Simulation summary

CsKSe [F-43m] / r2SCAN / computed smallest direct gap: 2.605 eV